Within r²SCAN ΔSCF, a Hf atom (bonded to 6 O at 2.06 to 2.19 Å; 2.6 Å from the defect's centre; 2.9 Å into the monoclinic HfO2(010) from the electrode's outer plane) at interstitial H (2.2 Å into the monoclinic HfO2(010) from the electrode's outer plane) in a stack of monoclinic HfO2(010) between TiN(001) electrodes with 3.7 more O per nm² (remark: atoms' shifts narrowly missed their lab check; one small model of the interface; the oxide's binding energies are probably too high) is found to have an offset of the solid's Fermi-referenced Hf 4f binding energy from the vacuum-referenced Hf 4f ionization energy of gaseous HfF4 of -8.14 eV.